DFT results

An O atom (bonded to 2 In and 2 Ga at 1.81 to 2.29 Å) in a-InGaZnO4 cooled at a rate of 3 × 10¹² K/s (quenched, defect-free, sample ID 8) was studied in HSE06 on r²SCAN geometries (remark: such values missed their lab check; a learned potential made the glass), where its nuclear quadrupole coupling constant C_Q of ¹⁷O equals -2.22 MHz.